Simulation summary

## rock-salt yttrium nitride, +0.8% biaxial strain in the (001) plane
PBEsol results
E_strained − E_unstrained: 1.936 meV/atom
half-trace of the in-plane stress tensor (compression negative): 3.017 GPa

## cubic gallium nitride, +0.75% uniaxial strain along [111]
Tersoff (force field) results
E_strained − E_unstrained: 0.636 meV/atom
tension-positive uniaxial stress: 2.397 GPa

## Ag₃Zn₃Ge₂ (Pmm2), +0.8% biaxial strain in the (001) plane
PET-OMAD-S (machine-learned potential) results
E_strained − E_unstrained: 0.576 meV/atom
half-trace of the in-plane stress tensor (compression negative): 0.713 GPa

## β-manganese pyrovanadate (C2/m), -1.2% uniaxial strain along [010]
MACE-MPA-0 (machine-learned potential) results
E_strained − E_unstrained: 0.527 meV/atom
tension-positive uniaxial stress: -1.030 GPa

## Sc₆InN₇ (C2/m), +6.75% shear strain between [010] and [100]
MACE-MPA-0 (machine-learned potential) results
E_strained − E_unstrained: 26.07 meV/atom
shear stress τ: 10.62 GPa

## MgHfFe2Pt2 (Imm2), +1% biaxial strain in the (001) plane
MACE-MPA-0 (machine-learned potential) results
E_strained − E_unstrained: 2.372 meV/atom
half-trace of the in-plane stress tensor (compression negative): 2.374 GPa

## AlBN₂ (Cm), -0.8% biaxial strain in the (100) plane
LDA results
E_strained − E_unstrained: 1.935 meV/atom
half-trace of the in-plane stress tensor (compression negative): -4.399 GPa

## Co₂NiSi₆ (I4/mmm), -1% biaxial strain in the (001) plane
PET-OMat-S (machine-learned potential) results
E_strained − E_unstrained: 1.472 meV/atom
half-trace of the in-plane stress tensor (compression negative): -1.840 GPa

## Pb₄SnTe₅ (C2/m), +1% biaxial strain in the (100) plane
GFN1-xTB (tight binding) results
E_strained − E_unstrained: 1.839 meV/atom
half-trace of the in-plane stress tensor (compression negative): 0.986 GPa

## antimony telluride, 2D sheet, +1.5% biaxial strain in its plane
CHGNet 0.3.0 (machine-learned potential) results
E_strained − E_unstrained: 0.962 meV/atom
average in-plane stress (tensile positive): 0.267 N/m

## cubic zinc sulfide, +1.5% uniaxial strain along [111], other dimensions held
PBEsol results
E_strained − E_unstrained: 1.679 meV/atom
tension-positive uniaxial stress: 2.111 GPa

## In₂Au₂O₃S₃ (C2), +1% biaxial strain in the (100) plane
SevenNet-0 (machine-learned potential) results
E_strained − E_unstrained: 0.470 meV/atom
half-trace of the in-plane stress tensor (compression negative): 0.381 GPa

## magnesium nitride chloride (R-3m), +4.5% shear strain between [11-20] and [1-100]
PET-OMAD-S (machine-learned potential) results
E_strained − E_unstrained: 7.377 meV/atom
shear stress τ: 3.811 GPa

## TaVN2 (Pmm2), -3% uniaxial strain along [100], other dimensions held
PET-OMAD-S (machine-learned potential) results
E_strained − E_unstrained: 21.63 meV/atom
tension-positive uniaxial stress: -24.86 GPa

## Hg4SeTe3 (R3m), -3% biaxial strain in the (0001) plane
Stillinger-Weber (force field) results
E_strained − E_unstrained: 13.32 meV/atom
half-trace of the in-plane stress tensor (compression negative): -2.200 GPa

## WMoTe₄ (P-3m1), +1.5% biaxial strain in the (0001) plane
rev-vdW-DF2 results
remark: doubtful
E_strained − E_unstrained: 5.126 meV/atom

## WSSe, 2D sheet, -0.75% biaxial strain in its plane
CHGNet 0.3.0 (machine-learned potential) results
E_strained − E_unstrained: 1.654 meV/atom
average in-plane stress (tensile positive): -0.986 N/m

## Rb₂PtS₂ (Immm), -3.6% uniaxial strain along [100], other dimensions held
CHGNet 0.3.0 (machine-learned potential) results
E_strained − E_unstrained: 7.432 meV/atom
tension-positive uniaxial stress: -2.239 GPa

## Ge3Si3N8 (Pm), -1.5% biaxial strain in the (001) plane
MACE-MPA-0 (machine-learned potential) results
E_strained − E_unstrained: 6.233 meV/atom
half-trace of the in-plane stress tensor (compression negative): -5.841 GPa

## YAgO₂ (P6₃/mmc), +3.6% biaxial strain in the (0001) plane, other dimensions held
PBE results
E_strained − E_unstrained: 26.93 meV/atom
half-trace of the in-plane stress tensor (compression negative): 6.848 GPa

## Cd2SeTe (Pmn21), +6.75% shear strain between [001] and [100]
Stillinger-Weber (force field) results
E_strained − E_unstrained: 9.629 meV/atom
shear stress τ: 1.463 GPa

## K2BiAsSnS6 (P3), +3% biaxial strain in the (0001) plane, other dimensions held
PET-OMat-S (machine-learned potential) results
E_strained − E_unstrained: 11.68 meV/atom
half-trace of the in-plane stress tensor (compression negative): 2.103 GPa

## Hg₂SSe (P3m1), -3% biaxial strain in the (0001) plane, other dimensions held
Stillinger-Weber (force field) results
E_strained − E_unstrained: 21.36 meV/atom
half-trace of the in-plane stress tensor (compression negative): -4.515 GPa

## HfNbO₄ (Pmmn), +1% biaxial strain in the (001) plane
PBE results
E_strained − E_unstrained: 3.800 meV/atom
half-trace of the in-plane stress tensor (compression negative): 5.332 GPa